crystal & space group & functional & remark & largest long-lived d-shell local moment in the paramagnetic state [μ_B] & highest instantaneous on-site magnetic moment of the d electrons [μ_B] \\
\hline
SrMn2F6 & C2/m & PBEsol+DMFT & not the ground state & 4.918 & 4.926 \\